Simulation summary

When Zn_5 on clean tetragonal W2N(001) (β-Mo2N structure) (putative global minimum, unreacted with the surface) is calculated with RPBE (remark: the same calculation in r2SCAN+rVV10 missed its lab check; the surface is metastable, as it has a lower form), the binding energy per atom relative to isolated adatoms (positive = bound) is 0.09 eV, the detachment energy of one atom to an isolated adatom is 0.28 eV, the E_form per atom (vs. bulk metal) is -0.42 eV, the energy released per atom on forming the adsorbed cluster from free gas-phase atoms (positive if exothermic) is 1.16 eV and the reaction energy for dissociation into adsorbed fragments of 3 and 2 atoms is 1.01 eV.
When an F atom (bonded to C; one of 6 alike) of intact adsorbed hexafluoroacetylacetone (enol) on hydroxylated (0001) surface of wurtzite ZnO with 5.6 bridging OH groups per nm² (adsorbed at an areal density of 0.92/nm²) is calculated with HSE06 ΔSCF on r2SCAN+rVV10 geometries (remark: its lab check passed, but had no case like this; the slab has an unscreened polarization field; the slab's own field lowers the top's lines by roughly 0.2 eV against the substrate's; a bond of the surface opens), the F 1s binding energy (referenced to the vacuum level of the adsorbate-free surface, calibrated to one measured line) is 691.22 eV.
When vacancy-mediated Bi diffusion in IrAl (Pm-3m, cubic) (substituting for Ir, as a complex with a vacant Ir site) is calculated with optB86b-vdW on r2SCAN geometries (remark: the same calculation in r2SCAN missed its lab check; may not be converged with the cell's size; an upper bound), the diffusion activation energy at constant vacancy concentration is 3.38 eV.
When solid Li(hmds)(C5H13NO) (C5H13NO has SMILES COCCN(C)C) (crystalline molecular solid, P21/c, 4 formula units per primitive unit cell, crystallographic disorder removed in the model) is calculated with PBE0-D4//rev-vdW-DF2 (remark: the same calculation in rev-vdW-DF2 missed its lab check on differences between like compounds), the static-lattice sublimation energy is 101.9 kJ mol⁻¹, the approximate solid-to-gas enthalpy change at 298 K (static energy change − 2RT) is 96.9 kJ mol⁻¹ and the D4 London dispersion contribution to the sublimation energy (no vibrations) is 96.1 kJ mol⁻¹.
We ran RPBE + transition-state theory with a kT/h prefactor on an N dangling bond (backed by three Si) near the interface of Si3N4 on Si(111) (5.2 Å into the amorphous Si3N4 from interface 1, total charge 0, reaction: N-H → bare N + H on a nearby anion) (remark: one path at one site in one model; not checked against measurements) and found that its decadic logarithm of the forward rate constant in 1/s, corrected for zero-point energy, at 125 °C is 5.2, its decadic logarithm of the forward rate constant in 1/s, corrected for zero-point energy, at 400 °C is 8.6, its decadic logarithm of the ZPVE-corrected rate constant of the reverse reaction in s⁻¹ at 125 °C is 9.4 and its decadic logarithm of the ZPVE-corrected rate constant of the reverse reaction in s⁻¹ at 400 °C is 11.1.
We ran hybrid DFT (HSE06) on Al on Si's site next to interstitial C in diamond cubic Si (Fd-3m) (net spin 1 μB at charge 0 and 0 μB at charge -1, in a metastable form at charge 0) (remark: such values missed their lab check) and found that its reorganisation energy λ for q = 0, starting at the q = -1 equilibrium geometry is 0.10 eV, its Huang–Rhys S of the final charge state 0 after a vertical transition at the geometry of charge state -1 is 3.3, its effective phonon energy ħΩ in charge state 0, along the 0/-1 configuration coordinate is 31 meV, its reorganisation energy λ for q = -1, starting at the q = 0 equilibrium geometry is 0.10 eV, its Huang–Rhys S of the final charge state -1 after a vertical transition at the geometry of charge state 0 is 3.3 and its effective phonon energy ħΩ in charge state -1, along the 0/-1 configuration coordinate is 32 meV.
When an O atom (bonded to 1 Si at 1.66 Å, 1 Al at 1.84 Å and 1 Zr at 2.24 Å; bonded to the added Al; 0.1 Å into the orthorhombic Hf0.5Zr0.5O2 from the interface) at an O vacancy with 2 Al in place of Zr and Hf beside it (charge 0; 1.2 Å into the orthorhombic Hf0.5Zr0.5O2 from the interface) in a stack of orthorhombic Hf0.5Zr0.5O2(100)/amorphous SiO2 stack is calculated with PBEsol ΔSCF on HSE06 geometries (remark: atoms' shifts narrowly missed their lab check; one small model of the interface; the alloy is an ordered stand-in), the O 1s binding-energy shift relative to the defect-free orthorhombic Hf0.5Zr0.5O2 mean line is 1.23 eV, the initial-state effect on the O 1s core-level shift relative to the mean O 1s line of defect-free orthorhombic Hf0.5Zr0.5O2 is 0.31 eV and the final-state term of ΔE_B(O 1s) relative to the mean E_B inside defect-free orthorhombic Hf0.5Zr0.5O2 is 0.92 eV.
We ran rev-vdW-DF2 on a bilayer of MoSSe (S-Mo-Se from the bottom) on MoSSe (Se-Mo-S from the bottom) sliding from AbA BcB to AbA CaC stacking (at -2% biaxial strain, sites lettered from the bottom, anions in capitals) (remark: not checked against measurements; sensitive to the choice of valence shells) and found that its energy per unit length of a shear soliton (FK model) is 1.012 eV/nm, its tensile domain wall energy (Frenkel-Kontorova model) is 1.614 eV/nm and its tensile domain wall thickness in the FK model is 6.34 nm.